Calculated properties

r2SCAN with a full core hole run on amorphous mixed oxide of indium, gallium and zinc in the atomic proportions 2:1:2, O atom (neighbours Zn at 2.00 Å (which has 4 O), Zn at 2.08 Å (6 O), In at 2.11 Å (5 O), In at 2.16 Å (5 O); 2.46 Å from the defect) at an O vacancy (charge +2; the missing O was bonded to 2 In and 1 Zn; nearest metals In at 2.3 Å, Zn at 2.6 Å, Zn at 2.8 Å, In at 2.9 Å and Zn at 3.2 Å), broadening of 1 eV, energy axis shifted so the ZnO peak matches experiment (remark: not checked against measurements; a learned potential made the glass) finished: O K-edge XANES peak height (absolute cross section, peak 1 of 2) = 0.94 Mb, X-ray absorption cross-section σ at the 2nd of 2 O K-edge peaks = 0.70 Mb
HSE06 on r2SCAN geometries run on amorphous mixed oxide of indium, gallium and zinc in the atomic proportions 3:1:1, In atom (bonded to 5 O; 3.43 Å from the defect) at an O vacancy holding one H (charge -1; as H on metal; the missing O was bonded to 2 In and 1 Ga; nearest metals In at 2.0 Å, Ga at 2.2 Å, In at 2.3 Å, In at 3.4 Å and Ga at 3.6 Å) (remark: such values missed their lab check, which had only other elements; a learned potential made the glass; metals trap two of the electrons, and in HSE06 such forms are almost never as stable as charge +1) finished: C_Q(¹¹⁵In) = 235 MHz
PBEsol ΔSCF on r2SCAN+rVV10 geometries run on hydroxylated monoclinic HfO2 (-111) facet with 2.3 terminal OH and 2.3 μ-OH groups per nm², surface Hf atom (bonded to 7 O; 1.8 Å below the adsorbate-free surface's top heavy atom) beside intact adsorbed TaF5, θ = 0.76 nm⁻² (remark: its lab check passed, but had no case like this; partly dissociated, with a bond stretched by over 18%; its calibration, in a metal, may not carry over; a bond of the surface opens; less sure for a transition metal in a compound) finished: binding energy Eb of the hafnium 4f7/2 level with respect to the vacuum level of the surface without adsorbates (calibrated to one measured line) = 20.96 eV
CCSD(T)//ωB97X-D3(BJ) run on gas-phase conversion of BBr3 to BBr2OCH(CH3)2 via protonolysis by CH3CH(CH3)OH with release of HBr (remark: the same calculation in ωB97M-V missed its lab check on activation energies; its basis overbinds saddles with such heavy atoms, so the barrier is probably too low) finished: activation enthalpy ΔH‡ at 298 K for the singlet pathway from isolated reactants = 2.9 kJ/mol